First-principles data

compound	space group	case	method	remark	substitution energy E_sub [eV]
tetragonal LiCu2TaSe4	P-42m, tetragonal	substitutional W on the Ta site, substitution level 1/4	MS1	doubtful: it includes the strain energy of another functional's geometry	2.52
tetragonal HfCo2Al5	I4/mmm, tetragonal	substitutional Pt on the Co site, substitution level 1/8	HSE06 hybrid DFT	-	-1.39
monoclinic Sn4GeS4Se	Cm, monoclinic	substitutional Al on the Sn site (site 1 of 4), substitution level 1/12	DFT-LDA	doubtful: it includes the strain energy of another functional's geometry	-0.18
cubic EuPt4In	F-43m, cubic	substitutional La on the Eu site, substitution level 1/4	HSE06 hybrid DFT	-	-1.27
Sr5Bi3	P63/mcm	K substituting for Sr (14-fold site), 1 in 20	r2SCAN meta-GGA	doubtful: a missing or small moment may come from starting with too little spin, or none	0.57
monoclinic BaSrCa2Cu	P2/m, monoclinic	substitutional Lu on the Ba site, substitution level 1/6	r2SCAN meta-GGA	doubtful: it includes the strain energy of another functional's geometry	1.11
AlB2-type ScB2	-	substitutional Lu on the Sc site, substitution level 1/18	DFT-LDA	doubtful: it includes the strain energy of another functional's geometry	0.56
orthorhombic Sr2PdSn3	Fmmm, orthorhombic	substitutional Li on the Pd site, substitution level 1/4	HSE06 hybrid DFT	-	0.69
wurtzite-stannite MgCu2SiS4	-	substitutional Cr on the Cu site, substitution level 1/8	r2SCAN+rVV10	doubtful: it includes the strain energy of another functional's geometry	0.41
SnS2	I41/amd	Be substituting for Sn, 1 in 8	PET-OMat-S (machine-learned potential)	-	1.36
trigonal Sr3Ga3Ge2NbO14	P321, trigonal	substitutional Co on the Ga site, substitution level 1/6	HSE06 hybrid DFT	doubtful: two programs disagree under PBEsol	1.84
trigonal HfZrTi4N6	P3m1, trigonal	substitutional O on the N site (site 2 of 6), substitution level 1/24	SevenNet-0 (machine-learned potential)	-	-1.28